Simulation summary

step in which adsorbed CH₂CHCHCO and adsorbed O react to give adsorbed CHCHCHCO and adsorbed OH on Rh(111)
functional: rev-vdW-DF2
C-H distance in the transition state (breaking bond): 1.45 Å
H-O distance in the transition state (forming bond): 1.32 Å
magnitude of the transition state's imaginary frequency (rigid slab): 1619 cm-1
net Bader charge on the adsorbate in the transition state: -1.19 e
zero-point correction to the forward barrier: -0.21 eV